Computed values

We ran RPBE-D3//r2SCAN+rVV10 on AlMe3 adsorbed on α-cristobalite SiO2(101) with 4.9 Si-CH3 per nm² (molecularly adsorbed at 0.61 per nm²) (remark: not checked against measurements; counts from the monomer, though the vapour can be largely dimers) and found that its adsorption energy (negative if bound) is -0.41 eV.